First-principles data

At the HSE level, an O4SbV(100) slab (space group I41md) (outermost layer O, subsurface VSbO2, from the bulk band edges) shows an ionization potential of 6.56 eV.